DFT results

Q: What does HSE06 with spin-orbit coupling where it matters, over all directions give for UBi6O12 [R-3, no. 148]?
A: The electron effective mass is 33.12 m_e.

Task: estimate the r2SCAN+rVV10 result for CuGaSeS [I212121].
Answer: electron effective mass 0.14 m_e

Q: What does HSE06 with spin-orbit coupling where it matters, over all directions give for ordered Hg0.25Cd0.75O [Pmn21, no. 31]?
A: The electron effective mass is 0.13 m_e.

Task: estimate the HSE06 with spin-orbit coupling where it matters, over all directions result for TaLaON2 [Fmmm, no. 69].
Answer: electron effective mass 0.33 m_e

Q: What does r2SCAN+rVV10, without spin-orbit coupling, over all directions give for ScBiS3 [R3c, no. 161]?
A: The electron effective mass is 0.99 m_e.

Q: What does r2SCAN+rVV10, without spin-orbit coupling, over all directions give for VCdO3Cl [Pnma, no. 62]?
A: The electron effective mass is 7.94 m_e.

Task: estimate the HSE06 with spin-orbit coupling where it matters, over all directions result for MgSnB2O6 [R-3, no. 148].
Answer: electron effective mass 0.71 m_e

Q: What does r2SCAN, without spin-orbit coupling, over all directions give for Al2Cu2SeS3 [C2, no. 5]?
A: The electron effective mass is 0.28 m_e.

Task: estimate the HSE06 with spin-orbit coupling where it matters, over all directions result for Mg4ZnO5 [C2/m].
Answer: electron effective mass 0.35 m_e

Q: What does HSE06 with spin-orbit coupling where it matters, over all directions give for HfPrSbO6 [P312, no. 149] (remark: without spin-orbit coupling)?
A: The electron effective mass is 0.49 m_e.

Q: What does HSE06 with spin-orbit coupling where it matters, over all directions give for scheelite-type BiAsO4?
A: The electron effective mass is 0.70 m_e.

Task: estimate the r2SCAN, without spin-orbit coupling, over all directions result for ZnMg2O3 [Immm, no. 71].
Answer: electron effective mass 0.33 m_e

Task: estimate the r2SCAN, over all directions result for CdGeP2 chalcopyrite.
Answer: electron effective mass 0.11 m_e

Task: estimate the r2SCAN, without spin-orbit coupling, over all directions result for Ag2GeO3 [P212121, no. 19].
Answer: electron effective mass 0.52 m_e

Q: What does r2SCAN+rVV10 give for OsHo6O12 [R-3, no. 148]?
A: The electron effective mass is 5.17 m_e.

Task: estimate the r2SCAN+rVV10 result for LiBS2 [I-42d].
Answer: electron effective mass 0.42 m_e